Computed values

Task: estimate the PET-OMAD-S (machine-learned potential) result for Mg₂Pb₂SbPAs₂ (space group P1).
Answer: formation enthalpy 0.0 eV atom⁻¹

Task: estimate the RPA@r2SCAN result for Na2AlBO4 (space group I-4) (remark: doubtful: it includes the strain energy of another functional's geometry).
Answer: formation enthalpy -2.6 eV atom⁻¹

Q: What does DFT-r2SCAN give for Ta<sub>4</sub>MoSe<sub>10</sub> (space group Cm) (remark: doubtful: it includes the strain energy of another functional's geometry)?
A: The formation enthalpy is -0.9 eV atom⁻¹.

Task: estimate the rMS-RPBEl result for SrNiS<sub>2</sub>O (space group Cmcm) (remark: doubtful: it includes the strain energy of another functional's geometry).
Answer: formation enthalpy -1.0 eV atom⁻¹

Q: What does TM give for AgHg<sub>2</sub>InSe<sub>2</sub>S<sub>2</sub> (space group P1) (remark: doubtful: it includes the strain energy of another functional's geometry)?
A: The formation enthalpy is -0.2 eV atom⁻¹.

Q: What does MS-PBEl give for Tl<sub>2</sub>ZnSnSe<sub>4</sub> (space group I-42m)?
A: The formation enthalpy is -0.4 eV atom⁻¹.

Q: What does SevenNet-0 (machine-learned potential) give for IrRu<sub>3</sub> (space group C2/m)?
A: The formation enthalpy is 0.0 eV atom⁻¹.

Task: estimate the SevenNet-l3i5 (machine-learned potential) result for In3GaP2Sb2 (space group Pm).
Answer: formation enthalpy -0.1 eV atom⁻¹

Q: What does MS1 give for ordered Sn<sub>0.1</sub>Ge<sub>0.3</sub>Si<sub>0.6</sub> (space group I-4m2)?
A: The formation enthalpy is 0.1 eV atom⁻¹.

Q: What does BEEF-vdW give for PtAgCu<sub>6</sub> (space group P4/mmm)?
A: The formation enthalpy is 0.0 eV atom⁻¹.

Q: What does DFT-PBEsol give for Sr2PbO4-type cadmium orthostannate?
A: The formation enthalpy is -1.4 eV atom⁻¹.

Task: estimate the MACE-MPA-0 (machine-learned potential) result for CoInNi<sub>4</sub> (space group Pm).
Answer: formation enthalpy 0.1 eV atom⁻¹

Q: What does PET-OMat-S (machine-learned potential) give for LiRhNiGa (space group F-43m)?
A: The formation enthalpy is -0.5 eV atom⁻¹.

Task: estimate the DFT-PBEsol result for Zn<sub>2</sub>CdSe<sub>3</sub> (space group Cmc2<sub>1</sub>).
Answer: formation enthalpy -0.6 eV atom⁻¹

Q: What does DFT-r2SCAN give for V<sub>3</sub>GaC (space group Cmcm)?
A: The formation enthalpy is -0.5 eV atom⁻¹.

Q: What does DFT-r2SCAN give for VCu<sub>3</sub> (space group P4/mmm)?
A: The formation enthalpy is 0.1 eV atom⁻¹.